Simulation summary

At the hybrid DFT (HSE06) level, Nb2Mo4RhPt (space group Pmmm) shows a calculated energy gap of 0.00 eV.
At the HSE06+D3(BJ) level, VReS3Te (space group P3m1) shows a calculated energy gap of 0.00 eV.